PBEsol+D3(BJ) gives trigonal Cs6OTeS [#156] (remark: doubtful: the cell and its end members may not have kept one structure) an energy of mixing from Cs6OTe2 and Cs6OS2 in the P-3m1 structure of 13.05 meV/atom.